DFT results

a-SiO2 with 1.4 free OH/nm², ligand transfer O* + CH3COCl → O-CO(CH3)* + Cl*, which hands Cl to a top Si atom (originally bonded to 4 O), 1.45 nm² cell / HSE06-D3(BJ)//r²SCAN+rVV10 (remark: not checked against measurements; one patch of a glass that a learned potential made; the site is in a strained three-membered ring; the surface is metastable, as it has a lower form) / adsorption energy before reaction (negative if bound): -0.94 eV / reaction energy (from the separated reactants to the product): -1.62 eV / reaction energy (from the separated reactants to the product, at the best site found): -1.77 eV
(111) surface of silicon with every outermost atom terminated by a single hydrogen atom, etch step (*Si)3Si(CH3) + H2O(g) → (*Si)2Si(CH3)(OH) + *SiH (H2O breaking the Si-Si back bond), 1.15 nm² cell / HSE06-D3(BJ)//r²SCAN+rVV10 (remark: not checked against measurements) / adsorption energy before reaction (negative if bound): -0.13 eV / reaction energy (from the separated reactants to the product): 0.41 eV
(110) surface of germanium with every outermost atom terminated by a single hydrogen atom, etch step (*Ge)(*GeH)2GeF + H2O(g) → (*GeH)2GeF(OH) + *GeH (H2O breaking the Ge-Ge back bond), 1.36 nm² cell / RPBE//r²SCAN+rVV10 (remark: not checked against measurements) / adsorption energy before reaction (negative if bound): -0.04 eV / reaction energy (from the separated reactants to the product): 0.57 eV